Compound & Case & Theory & Remark & Log10 of the net rate per site in s⁻¹, ignoring competing reactions (150 °C) & Log10 of the net rate per site in s⁻¹, ignoring competing reactions (250 °C) & Log10 of the net rate per site in s⁻¹, ignoring competing reactions (350 °C) & Log10 of the net rate per site in s⁻¹, ignoring competing reactions (450 °C) \\
\hline
amorphous SiO$_2$ with 4.1 OH/nm² & reaction O-H* + Ge2H6 → O-GeH3* + GeH4, 1.45 nm² surface unit cell, gas-phase pressure of 10 Pa & transition-state theory on optB88-vdW//r2SCAN+rVV10 & r2SCAN+rVV10 missed its lab check on sticking probabilities; one patch of a glass that a learned potential made; the slab has a lower form; with estimated vibrations & -16.3 & -13.2 & -11.1 & -9.5 \\